Calculated properties

compound & space group & system & functional & remark & result \\
\hline
monoclinic zirconia & P2$_1$/c, No. 14 & Si$_{Zr}$-C$_{O}$ associate, charge +3, spin 1/2, on the O site with 3 Zr at a mean 2.09 Å, about C1 symmetry, nucleus: Zr with 7 O at 2.03 to 2.35 Å, 3.37 Å from the atom with the most spin & DD-PBE0 on HSE06 geometries & - & quadrupolar coupling constant of ⁹¹Zr -35.7 MHz; spin-up minus spin-down electron count in the atom's Voronoi cell 0.010 electrons \\
HfZrO4 & Pc & Ga on Hf's site next to interstitial H, polar orthorhombic phase, Hf and Zr in alternate (001) planes, charge +1, spin 1/2, about C1 symmetry, nucleus: Zr with 7 O at 2.04 to 2.28 Å, 2.14 Å from the atom with the most spin & PBEsol on HSE06 geometries & a lower, rearranged state exists; the sign means little, as η is near 1 & quadrupolar coupling constant of ⁹¹Zr 14.0 MHz \\
ZrSiO4 & I41/amd & N on O's site next to a vacancy of O, charge +2, spin 1/2, about Cs symmetry, nucleus: Zr with 6 O at 2.05 to 2.33 Å and 1 N at 2.23 Å, 2.23 Å from the atom with the most spin & r²SCAN on HSE06 geometries & - & quadrupolar coupling constant of ⁹¹Zr -56.1 MHz; spin-up minus spin-down electron count in the atom's Voronoi cell -0.010 electrons \\
C-type yttrium oxide & - & O$_{i}$-Zr$_{Y}$ associate, charge 0, spin 1/2, on the Y site with 6 O at a mean 2.28 Å, about C1 symmetry, nucleus: Zr with 7 O at 2.12 to 2.25 Å, part of the defect, 2.12 Å from the atom with the most spin & DD-PBE0 on HSE06 geometries & this charge is never the stable one; the sign means little, as η is near 1 & quadrupolar coupling constant of ⁹¹Zr -17.3 MHz \\
α-alumina & - & Zr$_{Al}$-Zr$_{Al}$ associate, charge +1, spin 1/2, about D3 symmetry, nucleus: Zr with 6 O at 2.02 to 2.16 Å, part of the defect and with the most spin, mean of 2 alike & r²SCAN on HSE06 geometries & not checked against measurements & quadrupolar coupling constant of ⁹¹Zr -20.3 MHz \\
monoclinic HfO2 & P21/c & Sc on Hf's site next to Zr on Hf's site, charge 0, spin 1/2, about C1 symmetry, nucleus: Zr with 7 O at 2.02 to 2.28 Å, part of the defect, 3.77 Å from the atom with the most spin & PBEsol on HSE06 geometries & - & quadrupolar coupling constant of ⁹¹Zr -22.9 MHz; spin-up minus spin-down electron count in the atom's Voronoi cell -0.002 electrons \\